Computed values

With harmonic transition-state theory on RPBE//rev-vdW-DF2, we obtain for HCOOH* → CHOH* + O* on Mo(110) precovered with 4.5 N(CH₃)₂/nm² (simulation cell of 1.12 nm² in the surface plane) (remark: the layer rearranges into a higher form than its reference, and a lower one may exist; any barrier to entering the layer is left out) a log10 of the unblocked reaction probability per gas-surface encounter at 300 °C (no blocking by the layer) of -10.5. With harmonic transition-state theory on optB88-vdW//rev-vdW-DF2, we obtain for the HCHO* → CH₂* + O* step on the (0001) facet of Ru precovered with 1.3 DMBD per nm² (1.59 nm² cell, dmbd: 2,3-dimethylbutadiene) (remark: the same calculation in rev-vdW-DF2 missed its lab check on clean surfaces' barriers; any barrier to entering the layer is left out) a log10 of the unblocked reaction probability per gas-surface encounter at 300 °C (no blocking by the layer) of 0.0. Calculations on the reaction Rh(cod)(Cp)* → Rh(cyclo[CCHCHCHCH])(cod)* + H* on Rh(211) precovered with 7.3 CO per nm² (1.78 nm² cell, cod: 1,5-cyclooctadiene) with harmonic transition-state theory on optB88-vdW//rev-vdW-DF2 (remark: the same calculation in rev-vdW-DF2 missed its lab check on clean surfaces' barriers; may be too fast, as any rise to the separated fragments isn't counted) yield a log10 of the unblocked reaction probability per gas-surface encounter at 300 °C (no blocking by the layer) of 0.0. With harmonic transition-state theory on RPBE//rev-vdW-DF2, we obtain for the surface reaction N₂H₄(ads) → 2 NH₂(ads) on Ir(111) with CH₂CHCH₂ preadsorbed at a coverage of 2.9 nm⁻² (simulation cell of 1.03 nm² in the surface plane) (remark: the layer rearranges into a higher form than its reference, and a lower one may exist; any barrier to entering the layer is left out) a log10 of the unblocked reaction probability per gas-surface encounter at 300 °C (no blocking by the layer) of -9.4.